Simulation summary

Within r²SCAN, cubic Laves phase ScAl₂ is found to have a net magnetic moment μ of 0.00 Bohr magnetons per atom.

The (1 0 0) surface of Sc₄Ru₃Ga (space group Im3̄m, cubic) was studied in r²SCAN (remark: on (100), C next to Sc, H to Ru and Sc), where its r2SCAN CH₄(g) dissociative chemisorption barrier equals 0.82 eV, its CH₄ dissociation barrier relative to the adsorbed molecule at the r2SCAN level equals 0.97 eV, its TS energy for CH₄ bond scission calculated with the r2SCAN meta-GGA equals 0.82 eV and its adsorption energy ΔE_ads of CH₄ dissociated into neighboring fragments, calculated with r2SCAN equals -0.08 eV.

SrCuAu (space group P6₃/mmc, hexagonal) was studied in r²SCAN, where its net magnetic moment μ equals 0.00 Bohr magnetons per atom.

Within r²SCAN, LaAl(CN₂)₃ (space group R3c, rhombohedral) is found to have a calculated density of 3.04 g cm⁻³, a formation energy ΔEcp relative to the most competing phases of 81 meV/atom and a cohesive energy of the solid of 6.05 eV atom⁻¹.

Within r²SCAN, La₂Re₂O (space group Fd3̄m, cubic) is found to have a cell volume per atom of 19.4 Å³/atom.

Within PBEsol, CaRhGe₃ (space group Pm3̄n, cubic) is found to have a formation enthalpy of -0.62 eV atom⁻¹.

Within r²SCAN, the (1 0 1) surface of Ba₄Ga₈Ge₁₅ (space group I4̄2m, tetragonal) (remark: may be polar) is found to have a specific surface energy of 0.94 J/m^2.

Cr₂Ta₂S₇ (space group P3, trigonal) was studied in r²SCAN, where its shear modulus G equals 42 GPa and its Young modulus equals 102 GPa.

Within r²SCAN, the (3 3 1) surface of Ta₃NbNi₂ (space group Fd3̄m, cubic) (no spin) is found to have a specific surface energy of 2.51 J/m^2.

NaMgAuSnO₄ (space group P2₁/c, monoclinic) was studied in r²SCAN, where its formation enthalpy equals -1.82 eV atom⁻¹.

Within r²SCAN, Ni₂Cd₃Ge (space group Fd3̄m, cubic) is found to have a shear modulus G of 48 GPa and a Young modulus of 127 GPa.

YAc₂V₂N₆ (space group I4/mmm, tetragonal) was studied in r²SCAN, where its bulk modulus K equals 160 GPa.